Computed values

Ga3InP2As2 [Pm] was studied in hybrid DFT (HSE06), where its energy of formation equals -0.4 eV per atom.